Relaxed structures from a DFT study of Zn on Ga's site at the perfect screw dislocation in GaAs (F-43m)

They can include metastable forms and reference structures, such as a clean host or a free molecule. Learned potentials proposed many of the starting structures, and made any amorphous part.

The defect in the dipole's cell (As288Ga287Zn, charge +1), relaxed in r2SCAN:
576
Lattice="21.2493 -19.6576 2.0034 20.655 19.6576 -2.0062 0 0 16.0337" pbc="T T T"
Ga 30.108 10.234 -0.971
As 27.776 9.468 -0.759
Ga 13.835 6.891 -0.676
As 13.84 9.343 -0.747
As 25.47 6.18 -0.568
Ga 16.152 10.177 -0.599
Ga 23.124 10.258 -0.573
As 16.15 12.631 -0.562
Ga 25.428 13.558 -0.597
As 18.511 6.122 -0.508
Ga 20.821 6.961 -0.491
As 20.81 9.418 -0.535
As 23.114 12.716 -0.512
Ga 18.457 13.472 -0.477
Ga 18.54 3.669 -0.36
As 18.437 15.927 -0.326
Ga 20.734 16.781 -0.299
Ga 40.723 0.397 0.027
As 20.66 19.231 -0.029
Ga 5.786 0.485 0.11
Ga 30.01 0.542 0.337
As 25.691 -3.656 0.371
Ga 14.119 -2.954 0.386
As 5.685 2.926 0.386
Ga 35.975 3.602 0.438
Ga 28.012 -2.837 0.494
As 33.672 2.727 0.613
Ga 7.999 3.702 0.62
As 11.85 -3.879 0.695
As 8.006 6.168 0.733
As 30.404 -6.94 0.832
Ga 11.81 -6.296 0.776
Ga 31.291 6.955 0.907
As 10.334 9.409 0.978
As 31.292 9.414 0.984
As 9.458 -6.967 1.119
Ga 10.325 6.949 1.062
Ga 32.717 -6.124 1.186
As 28.944 6.255 1.213
Ga 12.663 10.188 1.21
As 32.666 -3.673 1.304
As 12.723 2.786 1.33
Ga 28.961 3.832 1.288
Ga 26.617 10.28 1.289
As 15.016 6.09 1.372
Ga 24.306 6.994 1.445
As 17.323 9.377 1.422
As 24.297 9.452 1.415
As 26.615 12.743 1.36
Ga 14.972 13.453 1.427
Ga 7.038 -2.766 1.525
Ga 15.027 3.632 1.521
As 21.993 6.153 1.52
Ga 17.329 6.921 1.473
Ga 19.634 10.215 1.47
As 19.623 12.67 1.522
Ga 21.931 13.512 1.517
As 4.738 -3.638 1.582
Ga 34.991 -2.95 1.575
As 26.671 2.904 1.574
As 10.709 -0.566 1.663
As 19.713 2.85 1.679
Ga 22.017 3.696 1.665
As 21.898 15.966 1.678
As 34.873 -0.498 1.926
Ga 12.942 0.371 1.92
Ga 26.623 0.433 1.901
As 17.503 -0.451 2.025
As 24.35 -0.397 1.981
Ga 2.28 0.439 2.002
Ga 19.797 0.401 1.971
Ga 37.195 0.361 2.012
As 6.954 -0.33 2.094
As 20.005 -16.809 2.298
Ga 22.305 -15.954 2.309
As 22.198 -3.689 2.286
Ga 17.569 -2.905 2.278
Ga 24.503 -2.842 2.321
As 22.282 -13.5 2.449
As 19.922 -6.987 2.445
Ga 22.231 -6.145 2.447
As 15.268 -3.749 2.406
As 37.165 2.807 2.395
Ga 4.531 3.735 2.407
Ga 17.623 -12.746 2.497
Ga 24.591 -12.661 2.519
As 17.619 -10.286 2.549
As 24.59 -10.203 2.548
Ga 19.931 -9.445 2.497
Ga 15.278 -6.205 2.544
As 15.309 -13.587 2.598
As 26.907 -6.905 2.597
As 29.276 -3.604 2.562
Ga 10.608 -2.913 2.615
Ga 26.901 -9.356 2.678
As 9.172 3.017 2.721
Ga 12.967 -9.476 2.763
As 12.968 -7.025 2.776
Ga 29.224 -6.053 2.762
Ga 32.484 3.638 2.751
As 32.48 6.105 2.84
Ga 30.066 0.612 2.953
Ga 30.113 10.249 3.04
Ga 9.071 0.612 3.067
As 11.52 6.113 3.133
As 33.911 -7.024 3.197
Ga 8.287 -6.099 3.187
Ga 11.519 3.645 3.23
As 30.132 3.023 3.251
Ga 13.838 6.92 3.334
Ga 27.787 7.009 3.273
As 13.83 9.379 3.263
As 27.784 9.466 3.266
As 8.311 -3.627 3.36
Zn 31.56 -2.908 3.358
As 25.472 6.185 3.443
Ga 16.148 10.191 3.409
Ga 23.121 10.25 3.435
As 16.141 12.646 3.444
Ga 25.425 13.549 3.403
As 18.504 6.111 3.499
Ga 20.816 6.954 3.515
As 20.808 9.411 3.472
As 23.112 12.707 3.494
Ga 18.45 13.482 3.533
As 36.21 -3.752 3.565
Ga 3.541 -2.833 3.644
As 16.217 2.81 3.583
Ga 18.528 3.654 3.649
Ga 25.498 3.728 3.564
Ga 38.507 -2.911 3.692
As 23.192 2.887 3.686
As 18.422 15.938 3.683
Ga 20.722 16.788 3.713
As 27.923 -0.332 3.876
As 38.45 -0.457 3.951
As 3.384 -0.393 3.99
As 20.965 -0.422 3.997
Ga 16.261 0.371 3.97
Ga 23.245 0.435 3.969
Ga 40.74 0.399 4.001
As 20.633 19.239 3.995
As 13.934 -0.48 4.071
Ga 5.65 0.442 4.073
Ga 33.865 0.366 4.079
As 23.479 -16.769 4.29
Ga 18.818 -16.004 4.332
As 18.738 -3.724 4.295
Ga 21.038 -2.874 4.264
As 31.665 -0.595 4.35
Ga 18.761 -6.18 4.445
As 25.696 -3.633 4.385
Ga 14.075 -2.926 4.393
Ga 28.011 -2.78 4.411
As 5.707 2.911 4.395
As 18.8 -13.545 4.48
As 25.761 -13.468 4.529
Ga 21.11 -12.699 4.461
As 21.105 -10.24 4.503
Ga 23.418 -9.398 4.536
As 16.453 -7.019 4.533
As 23.412 -6.938 4.474
Ga 35.985 3.636 4.461
Ga 14.148 -12.761 4.647
Ga 16.457 -9.475 4.57
Ga 25.728 -6.093 4.559
Ga 28.074 -12.643 4.699
As 14.147 -10.308 4.717
As 28.078 -10.191 4.702
As 11.742 -3.66 4.681
As 33.688 2.79 4.655
Ga 7.993 3.838 4.68
As 30.419 -6.942 4.828
Ga 11.758 -6.146 4.776
As 7.985 6.261 4.755
Ga 30.402 -9.395 4.928
Ga 31.288 6.939 4.909
As 10.337 9.422 4.985
As 31.289 9.401 4.986
As 9.449 -6.944 5.136
Ga 10.329 6.965 5.067
Ga 32.774 -6.261 5.209
As 28.965 6.164 5.238
As 32.816 -3.861 5.254
Ga 12.667 10.183 5.254
Ga 26.605 10.288 5.295
As 12.717 2.736 5.368
Ga 28.969 3.697 5.354
As 15.01 6.072 5.375
As 17.322 9.372 5.424
As 24.293 9.447 5.424
As 26.599 12.742 5.371
Ga 7.058 -2.809 5.498
Ga 15.024 3.608 5.536
As 21.988 6.154 5.527
Ga 17.325 6.914 5.48
Ga 24.301 6.988 5.455
Ga 19.636 10.213 5.476
As 19.629 12.672 5.524
Ga 14.979 13.445 5.452
Ga 21.939 13.516 5.521
As 4.744 -3.654 5.581
Ga 35.061 -2.975 5.603
As 26.652 2.918 5.586
Ga 9.036 0.559 5.673
As 19.712 2.85 5.683
Ga 22.016 3.699 5.668
As 21.91 15.974 5.677
As 35.138 -0.514 5.939
Ga 19.781 0.399 5.948
Ga 26.756 0.474 5.862
As 17.499 -0.46 5.971
As 6.829 -0.387 6.023
As 24.446 -0.379 5.986
Ga 2.272 0.439 6.048
Ga 37.371 0.372 6.021
Ga 12.845 0.331 6.135
As 20.005 -16.81 6.3
Ga 22.305 -15.96 6.312
As 22.212 -3.678 6.303
Ga 17.559 -2.91 6.272
Ga 24.518 -2.826 6.339
As 15.26 -3.758 6.387
As 37.196 2.81 6.395
Ga 4.527 3.733 6.389
As 22.286 -13.503 6.455
Ga 17.631 -12.732 6.509
Ga 24.596 -12.659 6.528
Ga 19.937 -9.436 6.508
As 19.929 -6.978 6.459
Ga 15.275 -6.214 6.539
Ga 22.241 -6.137 6.459
As 15.32 -13.563 6.618
As 17.626 -10.273 6.563
As 24.591 -10.203 6.555
As 26.906 -6.919 6.6
As 29.24 -3.641 6.566
Ga 12.961 -9.482 6.737
Ga 26.908 -9.377 6.679
As 12.958 -7.025 6.724
As 9.166 2.873 6.654
Ga 29.229 -6.097 6.765
Ga 10.606 -3.013 6.827
Ga 32.444 3.642 6.785
As 31.653 -0.585 6.913
As 32.463 6.108 6.856
Ga 30.108 10.233 7.046
Ga 31.594 -3.02 7.143
As 10.69 -0.587 7.085
As 11.504 6.105 7.135
Ga 8.267 -6.106 7.208
Ga 11.474 3.643 7.204
Ga 27.778 7.019 7.249
As 33.917 -7.029 7.268
As 30.133 2.87 7.339
Ga 13.837 6.886 7.341
As 13.844 9.336 7.269
As 27.776 9.467 7.259
As 8.268 -3.648 7.401
As 25.471 6.178 7.449
Ga 16.155 10.174 7.418
Ga 23.125 10.257 7.444
Ga 25.429 13.558 7.419
As 18.511 6.121 7.508
Ga 20.822 6.961 7.525
As 20.811 9.418 7.481
As 16.156 12.629 7.454
As 23.114 12.716 7.505
Ga 18.462 13.472 7.54
As 36.226 -3.76 7.61
Ga 3.558 -2.825 7.645
As 16.241 2.815 7.599
Ga 25.492 3.721 7.6
Ga 38.516 -2.911 7.721
As 23.183 2.887 7.692
Ga 18.54 3.668 7.656
As 18.444 15.927 7.692
Ga 20.74 16.782 7.719
Ga 33.805 0.322 7.861
Ga 23.234 0.434 7.943
As 38.45 -0.462 8.023
As 3.483 -0.38 8.002
As 20.937 -0.418 7.99
As 27.796 -0.389 7.966
Ga 16.425 0.379 7.972
Ga 40.728 0.4 8.042
As 20.662 19.232 7.988
As 14.184 -0.502 8.057
Ga 5.786 0.485 8.126
As 23.472 -16.766 8.302
Ga 18.835 -15.991 8.341
As 18.723 -3.717 8.301
Ga 21.025 -2.87 8.269
Ga 30.007 0.554 8.326
As 25.708 -3.651 8.397
Ga 14.118 -2.954 8.402
As 5.685 2.925 8.402
As 18.81 -13.536 8.487
As 25.763 -13.468 8.541
Ga 21.118 -12.695 8.467
As 21.11 -10.239 8.51
Ga 23.422 -9.399 8.546
As 16.44 -7.012 8.543
As 23.415 -6.943 8.484
Ga 18.751 -6.176 8.453
Ga 28.029 -2.814 8.475
Ga 35.979 3.607 8.453
Ga 16.447 -9.471 8.58
Ga 25.731 -6.107 8.568
As 33.675 2.733 8.628
Ga 7.999 3.701 8.637
Ga 14.133 -12.747 8.659
Ga 28.07 -12.625 8.743
As 14.126 -10.282 8.726
As 28.078 -10.175 8.728
As 11.849 -3.88 8.711
As 8.006 6.167 8.749
As 30.408 -6.938 8.844
Ga 11.809 -6.296 8.792
Ga 30.411 -9.4 8.943
Ga 31.292 6.955 8.925
As 10.334 9.404 8.995
As 31.292 9.414 9.001
As 9.458 -6.968 9.136
Ga 10.326 6.944 9.078
Ga 32.719 -6.142 9.213
As 28.945 6.254 9.233
Ga 12.667 10.173 9.225
As 32.701 -3.659 9.307
As 12.723 2.786 9.347
Ga 28.963 3.831 9.312
Ga 26.617 10.279 9.306
As 15.017 6.086 9.388
As 17.325 9.374 9.438
As 24.297 9.452 9.432
As 26.615 12.742 9.377
Ga 14.982 13.445 9.444
Ga 7.038 -2.766 9.541
Ga 15.027 3.629 9.538
As 21.993 6.153 9.537
Ga 17.33 6.918 9.49
Ga 24.306 6.993 9.462
Ga 19.636 10.213 9.487
As 19.626 12.669 9.539
Ga 21.934 13.511 9.534
As 4.738 -3.638 9.598
Ga 35.034 -2.931 9.601
As 26.672 2.903 9.594
As 10.709 -0.566 9.679
As 19.713 2.85 9.696
Ga 22.017 3.696 9.682
As 21.901 15.966 9.695
As 34.89 -0.484 9.929
Ga 12.941 0.37 9.937
Ga 26.618 0.432 9.921
As 17.503 -0.451 10.041
As 24.347 -0.395 9.999
Ga 2.281 0.439 10.019
Ga 19.797 0.401 9.989
Ga 37.213 0.369 10.026
As 6.954 -0.33 10.111
As 20.007 -16.807 10.314
Ga 22.308 -15.952 10.326
As 22.202 -3.688 10.303
Ga 17.567 -2.904 10.295
Ga 24.506 -2.839 10.34
As 15.266 -3.749 10.423
As 37.169 2.812 10.411
Ga 4.531 3.733 10.424
As 22.284 -13.496 10.465
Ga 17.625 -12.744 10.514
Ga 24.595 -12.658 10.536
Ga 19.933 -9.444 10.513
As 19.924 -6.985 10.462
Ga 22.234 -6.144 10.464
As 15.311 -13.584 10.615
As 17.62 -10.284 10.566
As 24.595 -10.199 10.565
As 26.915 -6.898 10.618
Ga 15.278 -6.205 10.561
As 29.271 -3.62 10.62
Ga 10.608 -2.913 10.632
Ga 26.908 -9.354 10.695
As 9.172 3.016 10.738
Ga 12.966 -9.476 10.78
As 12.968 -7.025 10.793
Ga 29.248 -6.09 10.795
Ga 32.484 3.635 10.763
Ga 30.036 0.605 10.924
As 32.479 6.102 10.858
Ga 9.071 0.611 11.084
Ga 30.113 10.249 11.057
As 33.921 -7.036 11.212
Ga 8.287 -6.099 11.204
Ga 11.519 3.643 11.247
As 11.519 6.11 11.151
As 30.134 3.011 11.274
Ga 27.786 7.009 11.292
As 13.832 9.372 11.279
As 27.784 9.466 11.284
As 8.311 -3.627 11.377
Ga 31.575 -2.912 11.371
Ga 13.839 6.914 11.351
Ga 16.15 10.186 11.425
Ga 25.425 13.549 11.42
As 18.504 6.11 11.517
As 25.471 6.184 11.46
Ga 20.816 6.953 11.532
As 20.808 9.41 11.489
Ga 23.121 10.25 11.452
As 16.145 12.641 11.462
As 23.113 12.707 11.511
Ga 18.454 13.479 11.55
As 36.224 -3.758 11.586
As 16.217 2.809 11.601
Ga 25.497 3.727 11.583
Ga 38.522 -2.91 11.712
Ga 3.543 -2.833 11.661
As 23.191 2.887 11.703
Ga 18.528 3.653 11.666
As 18.428 15.935 11.702
Ga 20.726 16.788 11.731
As 27.919 -0.335 11.9
As 38.455 -0.457 11.969
As 3.384 -0.393 12.008
As 20.964 -0.422 12.014
Ga 16.261 0.37 11.987
Ga 23.244 0.436 11.989
Ga 40.745 0.399 12.019
As 20.634 19.238 12.014
As 13.933 -0.48 12.088
Ga 5.65 0.442 12.09
Ga 33.9 0.361 12.081
As 23.479 -16.769 12.307
Ga 18.823 -16.001 12.349
As 18.736 -3.725 12.31
Ga 21.036 -2.874 12.279
As 31.665 -0.57 12.34
As 25.699 -3.634 12.403
Ga 14.074 -2.926 12.41
As 5.706 2.91 12.412
As 18.801 -13.543 12.497
As 25.76 -13.47 12.546
Ga 21.112 -12.698 12.478
As 21.106 -10.239 12.519
As 16.452 -7.02 12.55
As 23.414 -6.938 12.491
Ga 18.76 -6.181 12.461
Ga 28.009 -2.775 12.474
Ga 35.983 3.628 12.479
Ga 16.456 -9.477 12.587
Ga 23.42 -9.397 12.554
Ga 25.73 -6.095 12.581
Ga 14.146 -12.763 12.664
Ga 28.073 -12.648 12.716
As 14.146 -10.31 12.734
As 28.076 -10.196 12.721
As 11.741 -3.66 12.698
As 33.681 2.779 12.668
Ga 7.993 3.837 12.697
Ga 11.758 -6.146 12.793
As 7.984 6.258 12.773
As 30.413 -6.963 12.862
Ga 31.286 6.937 12.926
Ga 30.402 -9.417 12.951
As 10.336 9.416 13.007
As 31.288 9.4 13.003
Ga 10.329 6.96 13.086
As 9.449 -6.944 13.153
Ga 32.768 -6.299 13.213
As 32.806 -3.886 13.283
As 28.964 6.161 13.255
Ga 12.665 10.18 13.265
Ga 26.605 10.29 13.312
As 12.717 2.736 13.385
Ga 28.968 3.693 13.374
As 15.01 6.072 13.394
As 17.322 9.372 13.442
As 24.293 9.447 13.441
As 26.599 12.742 13.388
Ga 7.058 -2.809 13.516
As 21.988 6.154 13.545
Ga 17.325 6.913 13.498
Ga 24.3 6.989 13.472
Ga 19.636 10.213 13.494
As 19.629 12.671 13.542
Ga 14.977 13.443 13.465
Ga 21.939 13.516 13.539
As 4.745 -3.654 13.598
Ga 35.075 -2.966 13.609
As 26.65 2.917 13.604
Ga 15.024 3.608 13.554
Ga 9.036 0.559 13.69
As 19.712 2.849 13.701
Ga 22.016 3.699 13.686
As 21.911 15.973 13.695
Ga 26.759 0.473 13.894
As 17.498 -0.46 13.989
As 35.137 -0.515 13.961
As 6.829 -0.387 14.04
As 24.447 -0.38 14.004
Ga 19.78 0.399 13.965
Ga 37.376 0.369 14.039
Ga 2.272 0.438 14.066
Ga 12.845 0.33 14.153
As 20.006 -16.81 14.318
Ga 22.306 -15.96 14.329
As 22.207 -3.68 14.315
Ga 17.559 -2.91 14.289
As 15.26 -3.759 14.404
Ga 24.51 -2.827 14.355
As 37.194 2.806 14.413
Ga 4.527 3.732 14.406
As 22.286 -13.504 14.472
Ga 17.629 -12.736 14.525
Ga 24.595 -12.661 14.545
Ga 19.936 -9.439 14.525
As 19.927 -6.98 14.475
Ga 22.238 -6.138 14.475
As 15.317 -13.57 14.635
As 17.623 -10.277 14.579
As 24.589 -10.205 14.572
As 26.902 -6.923 14.621
Ga 15.275 -6.215 14.556
As 29.23 -3.645 14.604
Ga 26.906 -9.38 14.699
As 12.958 -7.026 14.741
As 9.166 2.873 14.671
Ga 12.961 -9.483 14.754
Ga 29.224 -6.102 14.797
Ga 10.606 -3.013 14.844
Ga 32.436 3.636 14.808
As 31.649 -0.609 14.936
As 32.461 6.103 14.872
As 10.691 -0.587 15.102
Ga 8.267 -6.106 15.225
Ga 31.589 -3.042 15.193
Ga 11.474 3.643 15.223
As 11.504 6.105 15.154
As 33.913 -7.033 15.28
Ga 27.777 7.021 15.265
As 8.268 -3.648 15.418
As 30.129 2.856 15.355
As 36.216 -3.764 15.625
As 16.241 2.816 15.617
Ga 25.49 3.723 15.617
Ga 38.509 -2.914 15.734
Ga 3.558 -2.825 15.662
As 23.182 2.886 15.708
Ga 33.799 0.31 15.89
As 38.444 -0.466 16.044
As 3.483 -0.381 16.02
As 20.937 -0.418 16.007
As 27.8 -0.404 15.988
Ga 16.425 0.379 15.99
Ga 23.235 0.433 15.961
As 14.184 -0.502 16.074
As 23.471 -16.767 16.319
As 18.722 -3.718 16.317
Ga 21.024 -2.87 16.284
Ga 18.833 -15.993 16.358
As 18.807 -13.539 16.504
Ga 21.115 -12.698 16.484
As 21.106 -10.242 16.527
As 23.408 -6.947 16.5
Ga 18.75 -6.177 16.469
As 25.762 -13.47 16.558
Ga 16.446 -9.473 16.597
Ga 23.418 -9.403 16.563
As 16.439 -7.013 16.56
Ga 25.721 -6.109 16.587
Ga 14.131 -12.75 16.676
As 14.125 -10.285 16.743
As 28.075 -10.178 16.746
Ga 28.068 -12.627 16.76
Ga 30.405 -9.398 16.962
